[r2SCANh] rhombohedral Al3In2P2Sb3 (#160): theoretical band gap = 0.61 eV
[HSE06] Hf5Os4Co (P4/mmm), -1.5% biaxial strain in the (001) plane: theoretical band gap = 0.00 eV
[TPSSh] monoclinic C8H8Br4 (#14): theoretical band gap = 4.30 eV
[HSE06] orthorhombic ordered NbSn1.5Ge0.5 (#43), +1.2% [001] uniaxial strain: theoretical band gap = 0.00 eV
[HSE06] tetragonal Ga7P5As2 (#119): theoretical band gap = 2.12 eV
[TASK] rhombohedral lanthanum yttrium oxide (LaYO3) (#148), +0.75% equibiaxial strain in (11-20): theoretical band gap = 5.75 eV
[WC] rhombohedral intermetallic Ba2PtAl (#160): theoretical band gap = 0.00 eV
[HSE06] triclinic GaInAg2SeTe3 (#1), P1-type order, 50% pairs of dissimilar atoms (remark: doubtful: the gap is so narrow that the bands may be crossed or inverted): theoretical band gap = 0.12 eV
[SCAN0] triclinic C28H12F4N4O2S2 (#2): theoretical band gap = 1.49 eV
[HISS] Gd4PtHg2Ga (Pmmm), -2.25% uniaxial strain along [010], other dimensions held: theoretical band gap = 0.00 eV
[HSE06] cubic yttrium titanium fluoride (YTiF6) (#225), -1% equibiaxial strain in (110): theoretical band gap = 3.03 eV
[r2SCAN] monoclinic HfCu2SSe2 (#12): theoretical band gap = 0.83 eV
[SCAN] hexagonal zirconium germanide (Zr5Ge3) (#193), +2% equibiaxial strain in (0001): theoretical band gap = 0.00 eV; vs experimental value: unstrained Zr5Ge3 (P63/mcm): band gap = 0 eV (metallic, no gap)
[WC] InTaP2O8 (C2/m): theoretical band gap = 2.88 eV
[GW (G0W0 from HSE06)] PbCuSeF (P4/nmm): theoretical band gap = 1.48 eV
[PBEsol] hexagonal Mg3BN3: theoretical band gap = 1.29 eV
[PBEsol] MgZrNi (P-62m): theoretical band gap = 0.00 eV
[HSE06] trigonal MoW2SiC4 (#156), -2% equibiaxial strain in (0001): theoretical band gap = 0.00 eV
[PBEsol] tetragonal manganese nitride (Mn3N2) (#139), +3% [001] uniaxial strain (remark: not the ground state): theoretical band gap = 0.00 eV
[r2SCAN] monoclinic intermetallic NiCu6 (#12), +1.5% [010] uniaxial strain: theoretical band gap = 0.00 eV
[PBEsol] Mg2Co2Pb (P4/mbm): theoretical band gap = 0.00 eV
[r2SCAN+D3(BJ)-ATM] BaSr2Sc2O6 (I4/mmm): theoretical band gap = 2.36 eV
[HSE06] orthorhombic intermetallic PdZn4 (#71) (remark: doubtful: it relaxed to a cell whose proportions differ from the given one's by over 8%): theoretical band gap = 0.00 eV
[optB88-vdW] rhombohedral Tl4CdP4Se (#160), +2.4% [1-100] uniaxial strain: theoretical band gap = 0.00 eV